compound  space group  system  theory  static permittivity, as AMSET was given it  polar phonon's effective energy [meV]
Sc<sub>3</sub>Au<sub>3</sub>Sb<sub>4</sub>  I-43d, cubic  temperature: 300, bands: hse06, carriers: holes, doping: 19  phonons at Γ and the response to a field (r2SCAN)  40.5  18